Calculated properties

compound, case, theory, remark, result
hydroxyl-terminated α-Al₂O₃(0001) at a bridging OH coverage of 15.3 nm⁻², "F atom (bonded to Nb; accepting an H bond from O; one of 5 alike) of intact adsorbed NbF5, adsorbed at an areal density of 0.73/nm²", PBEsol ΔSCF on r2SCAN+rVV10 geometries, "not checked against measurements; a bond of the surface opens; less sure, as electrons probably drifted into a level that the hole pulls down", "F 1s CLS relative to gas-phase NbF₅ (F bonded to Nb, averaged over 5 atoms) -2.90 eV"
"amino-functionalized (001) facet of monoclinic-phase HfO₂, carrying 3.8 NH₂ bridges and 3.8 OH bridges per nm²", "F atom (bonded to 2 Hf of the surface) of reacted NF3 (split into F2N (on N) and F (on Hf)), adsorbed at an areal density of 0.95/nm²", HSE06 ΔSCF on r2SCAN+rVV10 geometries, "not checked against measurements; the surface is metastable, as it has a lower form; other products may be lower", F 1s core-electron binding energy shift (ΔCEBE) relative to F bound to N in an isolated NF₃ molecule -5.67 eV